trigonal Zr$_{6}$NO in P$\bar{3}$1c, F on the O site (F$_\text{O}$), 1 in 4
functional: LDA
mean density of states in a window of roughly ±0.4 eV centred on E$_{F}$: 0.720 states/eV per atom

tetragonal Ti$_{3}$Se in I$\bar{4}$
functional: HSE06
calculated VBM–CBM gap: 0.0 eV